DFT results

With harmonic transition-state theory on r2SCAN+rVV10//rev-vdW-DF2, we obtain for the reaction Rh(acac)(cod)* → Rh(cyclo[CH2CH2CHCHCH2CHCHCH])(acac)* + H* on Rh(211) (acac: acetylacetonate, cod: 1,5-cyclooctadiene) (remark: the same calculation in rev-vdW-DF2 missed its lab check on barriers; the slab's lower magnetic state isn't used) a log10 of the forward rate constant in s⁻¹ (200 °C) of 10.2, a log10 of the forward rate constant in s⁻¹ (300 °C) of 10.7 and a log10 of the forward rate constant in s⁻¹ (400 °C) of 11.1.
With rev-vdW-DF2//r2SCAN+rVV10, we obtain for the reaction O-La(C5H5)2* + H2O → O-La(C5H5)(OH)* + CpH (co-reactant's ligand exchange; following O-H* + LaCp3 → O-La(C5H5)2* + CpH; the grafted La is bonded to two O and two OH of the surface) on α-cristobalite SiO2(101) surface with 4.9 single silanol groups/nm² (1.63 nm² cell) (remark: r2SCAN+rVV10 missed its lab check on barriers; a lower path may exist) an activation barrier (from the adsorbed state) of 0.96 eV, a transition-state energy (relative to the separated reactants) of 0.18 eV, a reverse barrier (from the adsorbed products) of 0.37 eV and an overall barrier (largest rise from any state to a later one, desorption included) of 0.96 eV.